Q: What does r²SCAN give for Y2Pt3Si in R-3m?
A: The magnetization M is 0.00 μB/atom.

Task: estimate the r²SCAN result for TiSrTeO₅ in C2/c, monoclinic.
Answer: density 4.87 g cm⁻³ and cohesive energy 5.24 eV atom⁻¹

Task: estimate the r²SCAN result for Th₃LiSbO₅ in P4/nmm, tetragonal.
Answer: ΔHf -3.38 eV atom⁻¹

Task: estimate the r2SCAN+rVV10 result for NbMoO5F in Pm.
Answer: theoretical min. direct gap 3.00 eV